Calculated properties

Within r2SCAN, Sc2Tc3Si in P63/mmc is found to have a ρ_calc of 6.98 g cm⁻³, an E_compound − E_competing phases of 32 meV per atom, an E_coh per atom of 5.77 eV/atom and a Fermi-level density of states of 0.60 per eV per atom.

Cs3Bi2V3O12 in Cc was studied in r2SCAN, where its ρ_calc equals 5.35 g cm⁻³, its E_compound − E_competing phases equals -5 meV per atom and its E_coh per atom equals 4.99 eV/atom.

Li2NiHfO4 in P2/m was studied in r2SCAN+U, where its ρ_calc equals 6.66 g cm⁻³ and its E_compound − E_competing phases equals 59 meV per atom.

Within r2SCAN+rVV10, CuZn2 in P21/m is found to have a ρ_calc of 8.46 g cm⁻³, an E_coh per atom of 2.59 eV/atom and a Fermi-level density of states of 0.237 per eV per atom. Measurements on CuZn2 (danbaite, cubic) find a density of 7.36 g/cm³ (calculated from cell, X-ray).

Within r2SCAN, TaBe2C2 in P-3m1 is found to have a ρ_calc of 8.64 g cm⁻³, an E_coh per atom of 6.52 eV/atom and a Fermi-level density of states of 0.187 per eV per atom.

Within r2SCAN+rVV10, Zn(C2H3O2)2·2H2O in C2/c is found to have a ρ_calc of 2.02 g cm⁻³, an E_compound − E_competing phases of 68 meV per atom and an E_coh per atom of 4.33 eV/atom.

Ru3RhSb9Te3 in R3 was studied in r2SCAN, where its ρ_calc equals 7.70 g cm⁻³.

Within r2SCAN+rVV10, HgZn2Te3 in Cc is found to have a ρ_calc of 6.57 g cm⁻³, an E_compound − E_competing phases of 4 meV per atom and an E_coh per atom of 2.34 eV/atom.

Within r2SCAN, Mg4CdS5 in I-4m2 is found to have a ρ_calc of 2.65 g cm⁻³, an E_compound − E_competing phases of 27 meV per atom and an E_coh per atom of 3.75 eV/atom.

Rb14Cu12O13 in Pm-3m was studied in r2SCAN+U, where its ρ_calc equals 4.31 g cm⁻³.

ScSi3Te6 in R3 was studied in r2SCAN+D4, where its ρ_calc equals 4.97 g cm⁻³, its E_compound − E_competing phases equals 77 meV per atom and its Fermi-level density of states equals 0.48 per eV per atom.

Within r2SCAN, TlSbO2 in I-4 is found to have a ρ_calc of 7.48 g cm⁻³, an E_compound − E_competing phases of 23 meV per atom and an E_coh per atom of 3.76 eV/atom.

ThSi2-type YSi2 in I41/amd was studied in PBEsol, where its ρ_calc equals 4.30 g cm⁻³, its E_compound − E_competing phases equals 67 meV per atom and its Fermi-level density of states equals 0.45 per eV per atom. In experiments on it, the density is 4.39 g/cm³ (tetragonal, theoretical density).

Within r2SCAN, LiTaO3 in C2/m is found to have a ρ_calc of 6.70 g cm⁻³ and an E_coh per atom of 6.50 eV/atom. Measurements on LiTaO3 (trigonal, R3c) find a density of 7.45 g/cm³ (single crystal, 298 K).

Within r2SCAN+rVV10, ClF in I4mm is found to have a ρ_calc of 1.96 g cm⁻³, an E_compound − E_competing phases of 174 meV per atom and an E_coh per atom of 1.46 eV/atom.

B4O3N2 in P1 was studied in r2SCAN+rVV10, where its ρ_calc equals 2.39 g cm⁻³, its E_compound − E_competing phases equals 45 meV per atom and its E_coh per atom equals 6.83 eV/atom.

Within r2SCAN+U, V2WO8 in P212121 is found to have a ρ_calc of 4.32 g cm⁻³ and an E_compound − E_competing phases of 27 meV per atom.

Y2ZrB6 in P6/mmm was studied in r2SCAN, where its ρ_calc equals 5.38 g cm⁻³, its E_compound − E_competing phases equals 5 meV per atom, its E_coh per atom equals 6.44 eV/atom and its Fermi-level density of states equals 0.26 per eV per atom.

ThTeSe2 in Cmcm was studied in vdW-DF-cx, where its ρ_calc equals 8.15 g cm⁻³, its E_compound − E_competing phases equals 109 meV per atom and its Fermi-level density of states equals 0.35 per eV per atom.

Within PBEsol, CaGe2S2 in P-3m1 is found to have a ρ_calc of 3.45 g cm⁻³, an E_compound − E_competing phases of 43 meV per atom and a Fermi-level density of states of 0.02 per eV per atom.

Within r2SCAN, half-Heusler TiRhBi is found to have a ρ_calc of 9.88 g cm⁻³, an E_compound − E_competing phases of -60 meV per atom and an E_coh per atom of 4.74 eV/atom.

Within r2SCAN, Ba6Mg12Bi11Sb in P31m is found to have a ρ_calc of 5.73 g cm⁻³, an E_compound − E_competing phases of 0 meV per atom and an E_coh per atom of 2.83 eV/atom.

ScTi2W3C6 in R3m was studied in r2SCAN, where its ρ_calc equals 10.13 g cm⁻³, its E_compound − E_competing phases equals 24 meV per atom, its E_coh per atom equals 7.46 eV/atom and its Fermi-level density of states equals 0.22 per eV per atom.

LiSiC in P63/mmc was studied in HSE06, where its ρ_calc equals 2.12 g cm⁻³ and its E_compound − E_competing phases equals 127 meV per atom.

Cs4MgBi2 in P21/c was studied in r2SCAN, where its ρ_calc equals 4.29 g cm⁻³, its E_compound − E_competing phases equals 47 meV per atom and its E_coh per atom equals 1.79 eV/atom.

KTl2Cl3 in Cmmm was studied in r2SCAN, where its ρ_calc equals 4.94 g cm⁻³ and its E_compound − E_competing phases equals 10 meV per atom.

Sn6Ge7Te10S3 in R3 was studied in r2SCAN+rVV10, where its ρ_calc equals 5.91 g cm⁻³, its E_compound − E_competing phases equals 54 meV per atom and its E_coh per atom equals 3.38 eV/atom.

Within r2SCAN, monoclinic CaGa2O4 is found to have a ρ_calc of 4.37 g cm⁻³, an E_compound − E_competing phases of 1 meV per atom and an E_coh per atom of 5.19 eV/atom.

CdZn2Ge3As2P4 in I-42d was studied in r2SCAN, where its ρ_calc equals 4.71 g cm⁻³, its E_compound − E_competing phases equals 26 meV per atom and its E_coh per atom equals 3.13 eV/atom.

TaW2C2N in Amm2 was studied in r2SCAN, where its ρ_calc equals 15.39 g cm⁻³, its E_compound − E_competing phases equals 37 meV per atom, its E_coh per atom equals 7.85 eV/atom and its Fermi-level density of states equals 0.11 per eV per atom.

Within r2SCAN, Li2Cu3Al in P63/mmc is found to have a ρ_calc of 4.61 g cm⁻³, an E_compound − E_competing phases of 32 meV per atom, an E_coh per atom of 3.19 eV/atom and a Fermi-level density of states of 0.33 per eV per atom.

Y5Bi2O6F9 in Cmc21 was studied in r2SCAN, where its ρ_calc equals 6.04 g cm⁻³, its E_compound − E_competing phases equals 11 meV per atom and its E_coh per atom equals 5.90 eV/atom.